DFT results

[DFT (PBEsol)] Ir at the Σ5 (310)[001] symmetric tilt grain boundary in bcc Mo, one solute atom per 0.78 nm² (remark: the same calculation in r2SCAN missed its lab check): minimum segregation energy over all sites, relative to a substitutional site in bulk Mo (negative if bound) = -0.83 eV
[DFT (PBEsol)] sulfur at the coincidence-lattice interface of molybdenum (110) with the tantalum-terminated (0001) face of WC-type TaN, solute coverage 1 atom per 1.05 nm², 15:14 coincidence cell, 0.4° rotation, TaN strained 1.4% and -0.7% (remark: not checked against measurements; an idealized interface, with no sites tried inside the TaN): minimum segregation energy over all sites, relative to a substitutional site in bulk Mo (negative if bound) = -0.55 eV
[r2SCAN meta-GGA] interfacial Ar at coincident Mo(110)/TiN(001), solute coverage 1 atom per 0.84 nm², 12:10 coincidence cell, 26.2° rotation, TiN strained -1.9% and -4.1% (remark: not checked against measurements; an idealized interface, with no sites tried inside the TiN): minimum segregation energy over all sites, relative to a substitutional site in bulk Mo (negative if bound) = -3.51 eV